DFT results

Within PBEsol on HSE06 geometries, a W-for-Hf substitution (W_Hf) in hafnium(IV) oxide (#29) (charge +1, spin 1/2, about C1 symmetry, nucleus: Hf with 7 O at 2.03 to 2.30 Å, 3.93 Å from the atom with the most spin) (remark: hardly checked against measurements for such a metal; the electron may be partly the host's own; the isotropic part lacks core polarization) is found to have an isotropic ¹⁷⁷Hf hyperfine coupling a of 7.10 MHz and an axial ¹⁷⁷Hf hyperfine coupling b (A∥ = a + 2b) of 0.67 MHz.